HSE06 + spin-orbit coupling gives the junction between ZnSe₁₋ₓTeₓ (x = 0.3125) and MgS, strained to ZnSe (001) a conduction band discontinuity ΔEc (positive if higher in the second layer) of 0.465 eV, a valence band discontinuity ΔEv (positive if higher in the first layer) of 2.24 eV, a calculated band gap Eg of the first layer of 1.83 eV and a calculated band gap Eg of the second layer of 4.54 eV.
r²SCAN gives the a-HfO₂–Ba₃Ti interface (remark: a learned potential made the glass; this method failed a lab check: effective work function on HfO₂) an effective work function of the metal on the dielectric of 3.26 eV.
r2SCAN+rVV10 gives a film of Pmmn RuB₂ (110) on P6₄22 TaSi₂ (10-10), coincidence cell 2 a work per unit area to separate the interface into two free surfaces of 3.48 J m⁻², a d_min (film–substrate) of 2.13 Å and a work function of the film minus that of the substrate of 1.72 eV.
r2SCAN+rVV10 gives Pbcn AlTaO4(010) on Pnma GeS(100), fit 2 a work per unit area to separate the interface into two free surfaces of 0.470 J m⁻², a d_min (film–substrate) of 2.05 Å and an interface dipole Δ of -0.230 eV.